compound & case & method & remark & net growth per cycle of molybdenum at a deposition temperature of 300 °C [atoms/nm²] \\
\hline
thermal ALD of Mo on Mo(110) using Mo(CO)6 and HCHO & doses: 10 Pa for 2 s then 100 Pa for 10 s, with 5 s purges & a mean-field microkinetic model on optB88-vdW//rev-vdW-DF2 (worse than guessing on published processes) & this model missed its lab check; the model has no sink for the precursor's carbon, so any that stays limits growth; saturation is unsure, as dense layers rebuild the surface; no growth of Mo, with solid C favoured; that may be false, as this functional puts deposition too far uphill; the precursor alone deposits more if its residues can form a compound & 0.0077 \\